With r2SCAN meta-GGA, we obtain for BP (F-43m) with 3.12% of the B atoms replaced by Si (1.3×10²¹ cm⁻³) (regularly spaced neutral dopants, constrained to the pristine r2SCAN cell) (remark: not checked against measurements) a mean Δa/a0 (free cell) of 0.507 %, a dopant lattice expansion coefficient β = (Δa/a)/N of 3.78 Å³ and a theoretical band gap change due to dopant-induced lattice strain alone of 0.021 eV.
With r2SCAN+rVV10, we obtain for 2H-WSe2 (P63/mmc) with Cl on 2.08% of the Se sites (6.7×10²⁰ cm⁻³) (bulk layered crystal, periodic array of neutral dopants, at the undoped r2SCAN+rVV10 lattice) (remark: not checked against measurements; rough, as the carriers share unlike valleys) a mean Δa/a0 (free cell) of -0.149 %, a relative change in lattice parameter c on relaxing the cell of -0.142 %, a lattice strain perpendicular to the c axis upon cell relaxation of -0.153 %, a dopant lattice expansion coefficient β = (Δa/a)/N of -2.22 Å³ and a theoretical band gap change due to dopant-induced lattice strain alone of -0.005 eV.
Calculations on GaSb (F-43m) with Si on 3.12% of the Ga sites (5.5×10²⁰ cm⁻³) (periodic array of neutral dopants, at the undoped r2SCAN+rVV10 lattice) with r2SCAN meta-GGA (remark: rough, as the carriers share unlike valleys) yield a mean Δa/a0 (free cell) of 0.101 % and a dopant lattice expansion coefficient β = (Δa/a)/N of 1.85 Å³.
With r2SCAN meta-GGA, we obtain for InAs (F-43m) with Sc on 1.56% of the In sites (2.8×10²⁰ cm⁻³) (periodic array of neutral dopants, at the undoped r2SCAN+rVV10 lattice) (remark: not checked against measurements) a mean Δa/a0 (free cell) of 0.002 %, a dopant lattice expansion coefficient β = (Δa/a)/N of 0.06 Å³ and a theoretical band gap change due to dopant-induced lattice strain alone of 0.000 eV.
With r2SCAN meta-GGA, we obtain for α-Ga2O3 (R-3c) with Mo on 6.25% of the Ga sites (2.6×10²¹ cm⁻³) (periodic array of neutral dopants, at the undoped r2SCAN lattice) (remark: not checked against measurements) a mean Δa/a0 (free cell) of 0.557 %, a relative change in lattice parameter c on relaxing the cell of 0.510 %, a lattice strain perpendicular to the c axis upon cell relaxation of 0.580 %, a dopant lattice expansion coefficient β = (Δa/a)/N of 2.15 Å³ and a theoretical band gap change due to dopant-induced lattice strain alone of -0.188 eV.
With r2SCAN meta-GGA, we obtain for 4H-SiC (P63mc) doped with zinc to 3.0×10²¹ cm⁻³ (6.25% of the silicon sites) (neutral dopants repeated periodically, hexagonal (h) site with 4 C neighbors, r2SCAN lattice constants of the undoped host, site symmetry 3m) (remark: not checked against measurements; another form is close in energy, and other methods may prefer it) a mean Δa/a0 (free cell) of 0.433 %, a relative change in lattice parameter c on relaxing the cell of 0.936 %, a lattice strain perpendicular to the c axis upon cell relaxation of 0.181 %, a dopant lattice expansion coefficient β = (Δa/a)/N of 1.43 Å³ and a theoretical band gap change due to dopant-induced lattice strain alone of -0.038 eV.
With r2SCAN meta-GGA, we obtain for AlSb (F-43m) with Zn on 1.56% of the Al sites (2.7×10²⁰ cm⁻³) (periodic array of neutral dopants, at the undoped r2SCAN+rVV10 lattice) (remark: not checked against measurements) a mean Δa/a0 (free cell) of -0.030 %, a dopant lattice expansion coefficient β = (Δa/a)/N of -1.11 Å³ and a theoretical band gap change due to dopant-induced lattice strain alone of -0.001 eV.
With r2SCAN meta-GGA, we obtain for the 4H polytype of SiC (P6₃mc) in which indium occupies 1.56% of the silicon sites (7.6×10²⁰ dopants per cm³) (neutral dopants repeated periodically, hexagonal (h) site with 4 C neighbors, r2SCAN lattice constants of the undoped host, site symmetry 3m) (remark: not checked against measurements; another form is close in energy, and other methods may prefer it) a mean Δa/a0 (free cell) of 0.264 %, a relative change in lattice parameter c on relaxing the cell of 0.323 %, a lattice strain perpendicular to the c axis upon cell relaxation of 0.234 %, a dopant lattice expansion coefficient β = (Δa/a)/N of 3.49 Å³ and a theoretical band gap change due to dopant-induced lattice strain alone of -0.004 eV.
With r2SCAN+rVV10, we obtain for 2H-MoS2 (space group P63/mmc) with F replacing 2.08% of the S atoms (7.7×10²⁰ cm⁻³) (bulk layered crystal, periodic array of neutral dopants, at the undoped r2SCAN+rVV10 lattice, site symmetry m) (remark: not checked against measurements; another form is close in energy, and other methods may prefer it) a mean Δa/a0 (free cell) of -0.087 %, a relative change in lattice parameter c on relaxing the cell of -0.088 %, a lattice strain perpendicular to the c axis upon cell relaxation of -0.087 %, a dopant lattice expansion coefficient β = (Δa/a)/N of -1.14 Å³ and a theoretical band gap change due to dopant-induced lattice strain alone of -0.003 eV.
With r2SCAN meta-GGA, we obtain for BP (F-43m) with 3.12% of the B atoms replaced by Be (1.3×10²¹ cm⁻³) (regularly spaced neutral dopants, constrained to the pristine r2SCAN cell) (remark: not checked against measurements) a mean Δa/a0 (free cell) of 0.252 %, a dopant lattice expansion coefficient β = (Δa/a)/N of 1.88 Å³ and a theoretical band gap change due to dopant-induced lattice strain alone of 0.010 eV.
With r2SCAN meta-GGA, we obtain for InAlP2 (P-4m2) with Se on 3.12% of the P sites (6.8×10²⁰ cm⁻³) (ordered alloy, periodic array of neutral dopants, at the undoped r2SCAN lattice) (remark: not checked against measurements; rough, as the carriers share unlike valleys) a mean Δa/a0 (free cell) of 0.111 %, a relative change in lattice parameter c on relaxing the cell of 0.428 %, a lattice strain perpendicular to the c axis upon cell relaxation of -0.047 %, a dopant lattice expansion coefficient β = (Δa/a)/N of 1.64 Å³ and a theoretical band gap change due to dopant-induced lattice strain alone of -0.011 eV.
With r2SCAN+rVV10, we obtain for 2H-MoTe2 (P63/mmc) with Re on 12.5% of the Mo sites (1.6×10²¹ cm⁻³) (bulk layered crystal, periodic array of neutral dopants, at the undoped r2SCAN+rVV10 lattice, site symmetry mm2) (remark: not checked against measurements; another form is close in energy, and other methods may prefer it) a mean Δa/a0 (free cell) of 0.007 %, a relative change in lattice parameter c on relaxing the cell of -0.234 %, a lattice strain perpendicular to the c axis upon cell relaxation of 0.128 %, a dopant lattice expansion coefficient β = (Δa/a)/N of 0.04 Å³ and a theoretical band gap change due to dopant-induced lattice strain alone of -0.016 eV.
With r2SCAN meta-GGA, we obtain for Ta_Ga-doped α-Ga2O3 (R-3c) at 6.25% Ga-site occupancy (2.6×10^21 cm^-3) (regularly spaced neutral dopants, constrained to the pristine r2SCAN cell) (remark: not checked against measurements) a mean Δa/a0 (free cell) of 0.844 %, a relative change in lattice parameter c on relaxing the cell of 0.857 %, a lattice strain perpendicular to the c axis upon cell relaxation of 0.837 %, a dopant lattice expansion coefficient β = (Δa/a)/N of 3.25 Å³ and a theoretical band gap change due to dopant-induced lattice strain alone of -0.283 eV.
Calculations on GaN (space group P63mc) doped with 1.2×10²¹ cm⁻³ Hf (2.78% of the Ga sublattice) (regularly spaced neutral dopants, constrained to the pristine r2SCAN cell) with r2SCAN meta-GGA (remark: not checked against measurements) yield a mean Δa/a0 (free cell) of 0.478 %, a relative change in lattice parameter c on relaxing the cell of 0.441 %, a lattice strain perpendicular to the c axis upon cell relaxation of 0.497 %, a dopant lattice expansion coefficient β = (Δa/a)/N of 3.92 Å³ and a theoretical band gap change due to dopant-induced lattice strain alone of -0.094 eV.
With r2SCAN meta-GGA, we obtain for BAs (F-43m) with 3.12% of the B atoms replaced by C (1.1×10²¹ cm⁻³) (regularly spaced neutral dopants, constrained to the pristine r2SCAN cell) (remark: not checked against measurements) a mean Δa/a0 (free cell) of -0.107 %, a dopant lattice expansion coefficient β = (Δa/a)/N of -0.94 Å³ and a theoretical band gap change due to dopant-induced lattice strain alone of -0.003 eV.
With r2SCAN meta-GGA, we obtain for GaAs (F-43m) with F on 3.12% of the As sites (6.9×10²⁰ cm⁻³) (periodic array of neutral dopants, at the undoped r2SCAN lattice, site symmetry mm2) a mean Δa/a0 (free cell) of -0.277 % and a dopant lattice expansion coefficient β = (Δa/a)/N of -4.03 Å³.